Calculated properties

[HSE06 on r2SCAN geometries] amorphous indium gallium oxide with an atomic In:Ga ratio of 1:1, O atom (bonded to 2 In and 1 Ga; 3.41 Å from the defect) at an O vacancy holding one H (charge +1; as H on metal; the missing O was bonded to 3 In and 1 Ga; nearest metals In at 2.0 Å, In at 2.1 Å, Ga at 2.4 Å, In at 2.6 Å and In at 3.8 Å) (remark: such values missed their lab check; a learned potential made the glass): oxygen-17 quadrupolar coupling C_Q = 5.32 MHz
[LAK on r2SCAN geometries] amorphous In-Zn oxide (In:Zn = 2:1), O atom (bonded to 4 In; 2.70 Å from the defect) at an O vacancy holding one H (charge -1; as H on metal; the missing O was bonded to 3 In and 1 Zn; nearest metals In at 1.8 Å, In at 2.3 Å, Zn at 2.7 Å, In at 3.7 Å and In at 3.8 Å) (remark: such values missed their lab check; a learned potential made the glass; it may ionize in a larger cell; metals trap two of the electrons, and in HSE06 such forms are almost never as stable as charge +1): oxygen-17 quadrupolar coupling C_Q = 1.82 MHz
[DFT (r2SCAN)] amorphous Ni60Nb40 with one added Ge atom, largest-void insertion with ionic relaxation, mean of the per-site values (remark: a learned potential made the glass): q_Bader(Ge) at the lowest-barrier saddle point = -0.37 e, QTAIM atomic volume of Ge at the saddle point of the hop with the smallest migration barrier = 15.2 Å^3, magnetic moment of Ge at the saddle point of the lowest-barrier hop = 0 Bohr magnetons, distance from Ge to its nearest atom at the easiest hop's saddle = 2.23 angstrom
[r2SCAN+rVV10] one H atom on free-standing monolayer h-BN with a four-atom hole (one N and its three neighbours) whose 6 rim atoms each carry one H, where it lands: out-of-plane distance from the sheet's midplane = 1.94 angstrom, net Bader charge of hydrogen = -0.01 e, magnetic moment in the PAW sphere of H = 0.37 Bohr magnetons, shortest distance from the guest H to the sheet's H = 2.15 Å, minimum interatomic distance d_min between guest hydrogen and the sheet's boron = 2.76 angstrom, minimum interatomic distance d_min between guest hydrogen and the sheet's nitrogen = 2.77 angstrom
[r2SCAN on HSE06 geometries] β-Si3N4 (P63/m), Hf on Si's site next to Si on N's site, charge 0, spin 1/2, on the N site with 3 Si at a mean 1.74 Å, about C1 symmetry, nucleus: Si with 3 N at 1.74 to 1.76 Å and 1 Si at 2.35 Å, 2.35 Å from the atom with the most spin: site spin magnetisation (Voronoi-cell integration) = 0.013 electrons
[DFT (r2SCAN)] selenium substituting for silicon with added hydrogen close to the interface between SiO2 and Si(001), 3.7 Å deep in Si, measured from interface 1 (remark: one site in one model; this method missed its lab check): Si-H bond length, charge state +1 = 1.477 angstrom, harmonic Si–H stretching wavenumber in charge state +1 = 2226 cm-1, anharmonic Si–H stretching frequency, charge state +1 = 2150 cm-1, harmonic Si–²H stretching frequency, charge state +1 = 1602 cm-1, anharmonic stretch wavenumber of the Si-D bond, charge +1 = 1562 cm-1
[optB88-vdW//rev-vdW-DF2] the reaction MoCp2Cl2* → Mo(cyclo[CCHCHCHCH])CpCl2* + H* on Mo(110) precovered with 9.1 NH per nm², 1.75 nm² cell (remark: the same calculation in rev-vdW-DF2 missed its lab check on clean surfaces' barriers; the layer rearranges into a higher form than its reference, and a lower one may exist; an adsorbed state may be short-lived; the layer has a lower arrangement that the search missed; the barrier may be too low, as DFT didn't follow the whole path): transition-state energy relative to the adsorbed reactant = 0.67 eV
[DFT (LDA)] lithium and tantalum co-doped GaN, hexagonal BN-like polymorph with planarity enforced, 16.7% and 16.7% of cation sites respectively, zero pressure, one Ga32Li8Ta8N48 SQS (remark: not checked against measurements): lattice constant a = 3.358 angstrom, cell length c = 4.528 angstrom